body-centered cubic Li (110)/cubic ScAl3 (111) interface / r2SCAN+rVV10 / work of separation: 1.65 J/m² / shortest distance across: 2.71 Å / contact potential: -1.12 eV
tetragonal BaTiO3 (110)/cubic BeS (110) interface / r2SCAN+rVV10 / work of separation: 1.22 J/m² / shortest distance across: 1.57 Å / interface dipole: -2.02 eV
InAs–In0.875Ga0.125As0.625Sb0.375 heterointerface, strained to GaSb (001) / HSE06+SOC (remark: a layer has next to no gap) / electron barrier from the first layer into the second: 0.144 eV / hole barrier from the first layer into the second: -0.378 eV / theoretical first layer's gap: 0.263 eV / theoretical second layer's gap: 0.0288 eV
cubic ZrC (100)/B1 HoN (100) interface / r2SCAN+rVV10 (remark: this method failed a lab check: work of separation) / work of separation: 3.22 J/m²
pyrite-type PtAs2 (100)/B1 KF (100) interface / r2SCAN+rVV10 / work of separation: 0.227 J/m² / shortest distance across: 3.41 Å / interface dipole: 0.488 eV
C49-TiSi2 contact to AlSb (110) / r2SCAN / interface energy: 0.981 J/m²
P-6m2 WC(10-10) on P63/mmc CaIn2P2(0001) / r2SCAN+rVV10 / shortest distance across: 2.25 Å / interface dipole: 0.911 eV
Pm-3m KMnF3(100) on Fm-3m AgBr(100) / r2SCAN+rVV10 / work of separation: 0.626 J/m² / shortest distance across: 2.67 Å / interface dipole: -0.748 eV
amorphous Al0.7Sn0.3O1.65 on GaN / r2SCAN with hybrid band edges (remark: a learned potential made the glass; this method failed a lab check: barrier for electrons) / electron barrier: 0.368 eV
P21/c MoO2(010) on Ccce AuSn4(001) / r2SCAN+rVV10 / work of separation: 0.645 J/m² / shortest distance across: 2.06 Å / contact potential: 1.67 eV
R-3m Bi2Te3(0001) on R-3m MgAl2Se4(0001) / r2SCAN+rVV10 / work of separation: 0.195 J/m² / shortest distance across: 3.84 Å / interface dipole: 0.0900 eV
P42/mnm TiO2(100) on F-43m BeTe(100) / r2SCAN+rVV10 with HSE06 band edges / valence offset (film less substrate): -2.90 eV / conduction offset (film less substrate): -1.91 eV
Zn0.5625Cd0.4375Se–Zn0.125Mg0.875Se heterointerface, strained to InP (110) / HSE06+SOC / electron barrier from the first layer into the second: 0.795 eV / hole barrier from the first layer into the second: 0.744 eV / theoretical first layer's gap: 1.76 eV / theoretical second layer's gap: 3.30 eV
cubic TiN (100)/yellow TlI (001) interface / r2SCAN+rVV10 / shortest distance across: 3.14 Å / interface dipole: -0.604 eV
cubic CaSe (100)/trigonal Ag2BaS2 (10-11) interface / r2SCAN+rVV10 / work of separation: 0.735 J/m² / shortest distance across: 2.70 Å / interface dipole: 0.330 eV
face-centered cubic Rh (100)/L12 NbRh3 (100) interface, fit 2 / r2SCAN+rVV10 / work of separation: 6.68 J/m² / shortest distance across: 2.70 Å / contact potential: 0.249 eV
tetragonal MoSi2 (001)/palmierite-type Ba3V2O8 (01-12) interface / r2SCAN+rVV10 / shortest distance across: 1.72 Å / interface dipole: 1.92 eV
B3 AlSb (110)/rhombohedral GeTe (11-20) interface / r2SCAN+rVV10 / work of separation: 0.982 J/m² / shortest distance across: 2.67 Å / interface dipole: -0.0631 eV
HfIr on amorphous HfO2 / r2SCAN (remark: a learned potential made the glass; this method failed a lab check: effective work function on HfO₂) / effective work function: 3.79 eV
Sn-ended Ti2SnC (0001)–Ag (001) interface / r2SCAN+rVV10 / work of separation: 1.98 J/m² / work of adhesion (at most twice the metal's surface energy): 1.98 J/m² / contact angle: 58.0 degrees / spacing: 2.42 Å
P63/mmc C(0001) on Fm-3m VN(100) / r2SCAN+rVV10 / work of separation: 0.510 J/m² / shortest distance across: 3.25 Å / contact potential: 0.317 eV
2D heterostructure InOCl/SnS2 / HSE06 with r2SCAN's spin-orbit shift / theoretical lower sheet's gap: 2.46 eV / theoretical upper sheet's gap: 4.25 eV
2D heterostructure MoSTe/BiOI / r2SCAN+rVV10 (remark: unreliable, as it has next to no gap) / binding energy: 14.1 meV/Å² / spacing: 3.89 Å / interface dipole: -0.209 eV
Ag contact to CdS (000-1) / r2SCAN with HSE06 band edges (remark: this method failed a lab check: a barrier's change between two contacts on one III–V crystal; this method failed a lab check: a barrier's change between two nitrides or other such compounds on Si or Ge) / electron barrier: 0.257 eV / hole barrier: 1.91 eV [observed: Ag on CdS: Schottky barrier for electrons 0.58 eV (298 K, vacuum-cleaved surface, capacitance intercept)]